Computed values

We ran r2SCAN+U+rVV10 on Cr(NH3)2F3 (C2/m) and found that its electron effective mass m<sub>e</sub>* along the b direction is 0.56 m₀ and its m<sub>e</sub>* (⊥ bc) is 19 m₀.
We ran r2SCAN+rVV10 on monoclinic thallium strontium bromide Tl<sub>2</sub>Sr<sub>3</sub>Br<sub>8</sub> (C2/m) and found that its V<sub>zz</sub>(Tl) is -3.53 ×10²¹ V/m² and its η of the EFG at Tl is 0.48.